{"compound": "Sr2TiSiO6", "space_group": "Fm-3m", "method": "HSE", "calculated band gap [eV]": 3.95}
{"compound": "MoB2S4", "space_group": "P3m1", "system": "(01-11) surface", "method": "r2SCAN+rVV10", "remark": "may be polar", "surface energy [J/m²]": 0.99}
{"compound": "tetragonal BaTaN₂", "space_group": "P4/nmm, #129", "method": "r2SCAN+rVV10", "net moment [μB per atom]": 0.00}
{"compound": "orthorhombic La₂VO₅", "space_group": "Pnma, #62", "method": "HSE", "remark": "the magnetic order is undecided", "net moment [μB per atom]": 0.00}
{"compound": "rhombohedral AuAlO₂", "space_group": "R3̄m, #166", "method": "G0W0 with spin-orbit coupling", "calculated band gap [eV]": 1.71}
{"compound": "monoclinic Sc₄Te₅Se", "space_group": "C2/m, #12", "method": "r2SCAN+rVV10", "density [g/cm³]": 5.23, "energy above competing phases [meV/atom]": 90, "cohesive energy [eV/atom]": 4.65, "states at Fermi level [per eV per atom]": 0.17}
{"compound": "Co3Ni4ZnGa4", "space_group": "P4/mmm", "method": "r²SCAN", "density [g/cm³]": 8.91, "energy above competing phases [meV/atom]": 44, "cohesive energy [eV/atom]": 4.05, "states at Fermi level [per eV per atom]": 0.58}
{"compound": "trigonal NaPbBi₇Si₆O₂₄", "space_group": "P3, #143", "method": "r²SCAN", "volume [Å³ per atom]": 14.4}